DFT results

crystal & space group & system & theory & proportion of states on the magnetic ions at the poorer edge of the DMFT band gap, defined as 0 if the gap is absent or set by a broad band [%] \\
\hline
TaMn2Fe6 & I41/amd & double counting: fixed, bands: r2scan, kelvin: 600 & r2SCAN+DMFT at 600 K with a fixed double counting & 0.00 \\